{"formula": "oxygen vacancy in amorphous Sn–Zn–O (Sn:Zn = 1:2)", "xc": "DFT-HSE06", "remark": "a learned potential made the glass; probably too shallow; leaves out levels buried in the valence band; some of its traps are shallow in r2SCAN, and may ionise in a larger cell", "standard deviation among sites of the filled Kohn-Sham defect level, charge state 0 [eV]": 0.35}